Computed values

When Ti on Si's site next to interstitial H in beta-Si3N4 in P63/m (charge -1, Cs symmetry) is calculated with r2SCAN meta-GGA, the hydrogen–titanium bond distance in the defect center is 1.733 angstrom and the total spin magnetic moment is 0 μ_B.